Calculated properties

According to r2SCAN, trigonal TiS2 (P-3m1, No. 164) (remark: doubtful: it includes the strain energy of another functional's geometry) has a relative total energy (Fd-3m phase taken as zero) of -4.76 meV/atom.
According to LDA, an isolated sheet of TiOCl (+1.2% equibiaxial in-plane strain) has an electronic density of states near the Fermi level (within about 0.2 eV) of 0.483 states/eV per atom, an energy difference ΔE with respect to the unstrained lattice of 2.344 meV/atom and an average in-plane stress σ_2D (+ tensile, − compressive) of 1.644 N/m.
According to PBEsol, AgNiAsCl (R3m) (-1.5% biaxial strain in the (0001) plane) has an a-axis lattice constant of 3.215 Å, a cell length c of 22.79 Å, a calculated density of 6.763 g/cm^3, an average nearest-neighbour interatomic distance of 2.387 Å, a minimum first-shell distance around Ni of 2.302 Å and a longest center-to-vertex distance in the Ni coordination polyhedron of 2.479 Å.
According to r²SCAN+rVV10+SOC, tetragonal PbCdPF (P4/nmm, No. 129) (remark: doubtful) has a conduction-band effective mass of 0.30 m₀.
According to r2SCAN, orthorhombic WMoO6 (Cmmm, No. 65) has an E_form of -2.14 eV per atom.
At the PBEsol level, hexagonal NbTiAlC (P63mc, No. 186) shows a calculated density of 5.370 g/cm^3 and an average nearest-neighbour interatomic distance of 2.302 Å.
At the WC level, trigonal Ti3Ta3Al2C4 (P-3m1, No. 164) ((0001)-plane biaxial strain: -1.2%) shows an electronic density of states near the Fermi level (within about 0.4 eV) of 0.283 states/eV per atom.
According to PBE, antifluorite Na2O (+2.4% axial strain along [111] at fixed cross-section) has a static k value of 8.0. Measurements on unstrained Na2O (Fm-3m) find a static permittivity of 15 (at 450 MHz).